| compound | symmetry | theory | DOS at the Fermi level [per eV per atom] |
|---|---|---|---|
| Hf-Ru-Pd compound Hf<sub>5</sub>Ru<sub>4</sub>Pd | P4/mmm | DFT-r2SCAN | 0.47 |
| gallium titanium selenide (GaTiSe<sub>3</sub>) | P2<sub>1</sub>/m | r2SCAN+rVV10 | 0.17 |
| La-Cu-Zn compound La<sub>3</sub>Cu<sub>4</sub>Zn<sub>2</sub> | C2/m | DFT-r2SCAN | 0.66 |
| Hf-Rh-Ga compound Hf<sub>4</sub>RhGa<sub>3</sub> | Pmm2 | DFT-r2SCAN | 0.52 |
| Ca-Mg-Pd-Ga compound Ca<sub>2</sub>MgPd<sub>3</sub>Ga<sub>4</sub> | P-4m2 | DFT-r2SCAN | 0.52 |
| strontium copper arsenide (SrCu<sub>5</sub>As<sub>2</sub>) | Immm | DFT-r2SCAN | 0.30 |
| hafnium cobalt ruthenium carbide (HfCoRu<sub>2</sub>C) | P4/mmm | DFT-r2SCAN | 0.26 |
| LaTiBi3 | Pbcm | r2SCAN+rVV10 | 0.44 |
| barium nickel copper silicide (BaNiCuSi) | P-3m1 | DFT-r2SCAN | 0.39 |
| Co₂ErSi₂ | #139 | DFT-r2SCAN | 0.41 |
| yttrium nickel palladium germanide (Y<sub>2</sub>NiPd<sub>3</sub>Ge<sub>4</sub>) | P-4m2 | DFT-r2SCAN | 0.55 |
| CoNiSi | Pnma | DFT-r2SCAN | 0.43 |
| AsTe<sub>5</sub> | Cmmm | r2SCAN+rVV10 | 0.49 |
| La<sub>8</sub>P<sub>3</sub>Te<sub>4</sub>Se | R-3m | r2SCAN+rVV10 | 0.39 |
| La6SnAs4 | Cmcm | r2SCAN+rVV10 | 0.33 |
| palladium tin boride (Pd<sub>8</sub>Sn<sub>2</sub>B) | Immm | DFT-r2SCAN | 0.35 |